DFT results

DD-PBE0 on HSE06 geometries run on diamond cubic silicon, interstitial Si (Siᵢ), charge -1, spin 1/2, about C2v symmetry, nucleus: Si with 4 Si at 2.35 to 2.36 Å, 6.72 Å from the atom with the most spin, mean of 4 alike (remark: probably depends on the cell's size; sensitive to the k-mesh) finished: net spin on the atom (in its Voronoi cell) = 0.006 electrons
rev-vdW-DF2 run on clean Au(111), ordered monolayer of the thiol C11H24S (R-SH → RS* + ½ H2, R = undecyl), molecular coverage 4.58 nm⁻², 1 per periodic cell (remark: this kind of calculation missed its lab check; without the metal adatoms that real thiolates bind; such changes were mostly too negative; without the herringbone reconstruction) finished: change in work function on coating = -1.50 eV
HSE06 on r²SCAN geometries run on InGaZnO₄ quenched into the amorphous state at 3 K ps⁻¹, Ga atom (bonded to 4 O and 1 H; to 4 O without the defect; 1.88 Å from the defect) at interstitial H (charge -1; as H on metal; nearest metals In at 1.8 Å, Ga at 1.9 Å, Ga at 2.5 Å, Ga at 2.8 Å and In at 3.8 Å) (remark: such values missed their lab check; a learned potential made the glass; usually not the lowest form at this charge; includes a lasting rearrangement of the glass) finished: quadrupole coupling C_Q of ⁷¹Ga = 4.7 MHz
DFT-PBEsol run on polar Pca2₁ phase of Hf₀.₅Zr₀.₅O₂ with 3.12 cat.% Al and 3.12 cat.% Ta, cell and ions relaxed to zero stress, single Hf₁₅Zr₁₅AlTaO₆₄ SQS cell (remark: not checked against measurements) finished: lattice constant a = 5.240 Å, lattice constant b = 5.017 Å, lattice constant c = 5.045 Å
r²SCAN+rVV10 run on OH-terminated a-Al₂O₃ with 0.9 HCl/nm² adsorbed (rearranged structure), 1.11 nm² slab cell (remark: a rebuilt layer, which a real surface needn't reach; from a provisional projection; one patch of a glass that a learned potential made) finished: mean ICOHP of the intact back bonds to O before the modification (surface Al bonded to 1 Cl of the added atoms) = -4.66 eV, mean ICOHP of the intact back bonds to O after the modification (surface Al bonded to 1 Cl of the added atoms) = -4.56 eV
rev-vdW-DF2 run on atomic O adlayer on Ru(101̄1), slab cell with a surface area of 0.93 nm² (remark: the surface itself rearranges; at best metastable in rev-vdW-DF2; a forced packing, past saturation; may be far too high, as forms that rebuild the surface were set aside) finished: work function (17.3 per nm²) = 6.84 eV, mean Bader charge per adsorbate (17.3 per nm²) = -0.73 e
RPBE//rev-vdW-DF2 run on Ta((CH3)3CNH2)(NH2) adsorbed on N-terminated ε-TaN(10-11) (remark: the same calculation in rev-vdW-DF2 missed its lab check) finished: formation energy (against Ta(s), CH4(g), NH3(g) and H2(g)) = 2.32 eV
r²SCAN-D4//PBE0-D3(BJ) run on gas-phase reaction ZrH4 → ZrH3 + H (remark: not checked against measurements) finished: bond dissociation enthalpy at 298 K = 295.1 kJ/mol
rev-vdW-DF2//r²SCAN+rVV10 run on clean Cu(111), tricarbonyl(cycloheptatriene)molybdenum adsorbed, in-plane cell area 0.88 nm² (remark: this method missed its lab check on desorption; the adsorbed molecule has a nearly broken bond) finished: molecular adsorption energy (negative if bound) = -0.82 eV
DFT (r2SCAN) run on O interstitial in amorphous In-Ga-Zn-O (In:Ga:Zn = 3:2:1), charge q = -1, O bound to two In atoms at 2.14 and 2.15 Å and one Ga atom at 2.15 Å (remark: a learned potential made the glass) finished: Bader charge of that O = -1.00 e
transition-state theory on rev-vdW-DF2//r²SCAN+rVV10 run on clean W(110), reaction Ru(acac)2(CO)2 → C12H13O6Ru* + H* (by C-H scission; Ru(acac)2(CO)2 = bis(acetylacetonato)dicarbonylruthenium), 1.48 nm² slab cell, gas phase at 10 Pa (remark: this method missed its lab check on sticking probabilities; a lower path may exist; crowded by its periodic images; the adsorbed molecule has a nearly broken bond) finished: Arrhenius activation energy of the reaction from the adsorbed state (250 °C) = 1.52 eV, log10 of the rate constant of the reaction from the adsorbed state in s⁻¹ (250 °C) = -1.2
r²SCAN-D4//ωB97X-D3(BJ) run on the gas-phase dissociative ionization e⁻ + GeCl2(OH)2 → GeCl(OH)2⁺ + Cl + 2 e⁻ (remark: not checked against measurements) finished: thermochemical threshold energy at 0 K = 11.99 eV